Simulation summary

ZnIn3PSe4 (space group P1) / HSE / average volume per atom 28 Å³/atom
Hf2NS (space group P63/mmc) / DFT-LDA / DOS near EF (about ±0.2 eV) 0.387 states/eV per atom
HgNi (space group Pm3̄m), -0.75% biaxial strain parallel to (001) / HSE (remark: without LO-TO splitting) / highest-frequency Γ mode without LO–TO splitting 181 cm⁻¹
CaZrBi₂ (space group R3̄m), under uniaxial strain of +2.4% in the [11̄00] direction / HSE12s / computed E_gap 0.0 eV